Computed values

We ran r2SCAN+rVV10 on the reaction HfCp2Cl2 → C10H9Cl2Hf* + H* (by C-H scission; HfCp2Cl2 = dichlorobis(cyclopentadienyl)hafnium) at a full inhibitor layer of (dimethylamino)trimethylsilane (bound by SiMe3(NMe2) → SiC5H14N* + ½ H2; 1.9 per nm²) on bare Ru(0001) (1.57 nm² cell) (remark: an unconfirmed saddle; the inhibitors move aside, over an unknown barrier) and found that its Bader net atomic charge of the reacting Ru at the saddle point is 0.08 e, its Bader net atomic charge of the reacting C at the saddle point is -0.25 e and its Bader net atomic charge of the reacting H at the saddle point is -0.01 e.